| Formula | System | Theory | Remark | Dopant or impurity segregation energy, bulk Cu substitutional site as zero (negative if trapped) [eV] |
|---|---|---|---|---|
| Bi at the coincidence interface of Cu(001) with TiN(001) | substituting for Cu 3.0 Å from the interface plane, one solute atom per 0.83 nm², matched at 13:9 surface cells, rotated by 33.7°, TiN strained by 1.5% and 1.5% | DFT-r2SCAN | not checked against measurements; an idealized interface, with no sites tried inside the TiN | -0.85 |